TM run on Sn5Ge5Si2 in P3m1, Sb_Ge (site 1 of 5), on 1 of 15 sublattice sites (remark: doubtful: it includes the strain energy of another functional's geometry) finished: substitution energy = 0.53 eV
PBEsol run on CaAu2Zn5(100) slab in Immm, film 9.5 angstroms in thickness finished: density of states within about 0.2 eV of the Fermi level = 0.444 states/eV per atom
r2SCAN-L run on Sc4SbTeSe2 in P2/m finished: density of states within about 0.4 eV of the Fermi level = 0.574 states/eV per atom
PET-OMAD-S+D3(BJ) (machine-learned potential) run on SiSe in Cmc21, nanosheet, layer count 2 (remark: doubtful) finished: cleavage energy = 0.54 J/m²
r2SCAN+rVV10 run on Sr3Ni3Ga4(11-20) slab in R3m, film 15.4 angstroms in thickness finished: calculated band gap = 0.00 eV
LDA run on Ba2CaS3 in Immm (remark: doubtful) finished: electron effective mass = 0.41 electron masses
HSE06 run on Cu4Hg2Si2S4TeSe3 in P1 finished: volume = 21.7 Å³ per atom
PBEsol+DMFT run on K2MnHgCl6(110) slab in P-1, film 7.2 angstroms in thickness (remark: not the ground state) finished: largest lasting moment of a d shell in the paramagnet = 4.853 μB, largest instantaneous moment of a d shell = 4.867 μB